Simulation summary

1. orthorhombic BaTi2N2Se2 (Immm): DFT (r2SCAN) energy of formation -1.73 eV/atom
2. rhombohedral TiNb3O6 (R-3): DFT (PBE) density 5.29 g/cm³, energy above competing phases -66 meV/atom, cohesive energy 7.05 eV/atom
3. Cs2RbCl3 (P-3m1): r²SCAN+rVV10 net moment 0.00 μB/atom
4. tetragonal Tl2HgSnSe4 (I-42m): DFT (PBE) net moment 0.00 μB/atom
5. hexagonal diboron trioxide (B2O3) (P6_1): DFT (r2SCAN) electronic permittivity by r2SCAN 2.98
6. orthorhombic Rb2Co2O5 (Cccm): r²SCAN+U net moment 0.00 μB/atom
7. monoclinic Li6AlP3 (Cm): evGW0 calculated band gap 2.29 eV
8. hexagonal Nb3Fe3SiAs2 (P-62m): the learned potential PET-OMATPES, at its own relaxed structure and not DFT's volume in a learned potential, at its own relaxed structure 14.27 Å³ per atom, formation energy in a learned potential, at its own relaxed structures -0.411 eV per atom, energy above rivals in a learned potential, at its own relaxed structures 99 meV per atom